Computed values

Formula  Symmetry  Functional  Spin polarisation of the current, negative for the minority spin [%]  Lowest plasma frequency of any direction [eV]  Highest plasma frequency of any direction [eV]  Resistivity times mean free path [10⁻¹⁶ Ω m²]  Resistivity times mean free path, along the best axis [10⁻¹⁶ Ω m²]  Resistivity times mean free path, along the worst axis [10⁻¹⁶ Ω m²]
Ni12 Si3 Ti1  Im3̄m  r2SCAN  0.00  2.41  2.41  25.3  25.3  25.3
Al7 Ru5 Zn1  P4/nmm  r2SCAN  0.00  1.28  4.97  17.6  12.2  152.4
Al1 Ga1 Hf2  P2₁/c  r2SCAN  0.00  2.23  2.94  25.5  21.9  36.3
Al1 Fe1 Ta1  Cmcm  r2SCAN  0.00  1.51  1.83  31.5  27.2  34.7
PaNi  Cmcm  r2SCAN  0.00  4.35  5.27  8.7  7.7  11.3
Al3 Cu1 Ta1 W1  P6₃mc  r2SCAN  0.00  3.20  3.27  23.3  22.4  25.5
Ni5 Zr1  P6/mmm  r2SCAN  2  3.86  4.61  10.1  7.9  11.7
BaIr2Al9  P6/mmm  r2SCAN  0.00  2.76  4.11  37.8  26.3  48.4
Al1 Mn2  I4/mmm  r2SCAN  0.00  2.82  5.84  11.4  6.4  18.7
CsCl-type LuRh  -  r2SCAN  0.00  4.98  4.98  15.0  15.0  15.0
Ru1 Si1 Ta1  Pnma  r2SCAN  0.00  2.51  3.80  15.9  12.1  22.5
Ru4 Si3  Pnma  r2SCAN  0.00  1.74  3.62  22.2  13.6  49.5